Simulation summary

When a neutral potassium vacancy in rubidium potassium gold antimonide Rb3KAu2Sb2 (Pm) (32 atoms per supercell) is calculated with DFT (LDA) (remark: doubtful), the net spin magnetisation per cell is 0.295 Bohr magnetons and the largest atomic spin magnetic moment is 0.093 Bohr magnetons.
We ran DFT (PBEsol) on MnFeGe (Pmmn) and found that its lowest zone-centre optic mode frequency (negative when imaginary) is 87.86 cm-1.